Simulation summary

compound; symmetry; functional; computed bandgap energy [eV]
CaAl2C2; P-3m1; DFT-HSE06; 1.59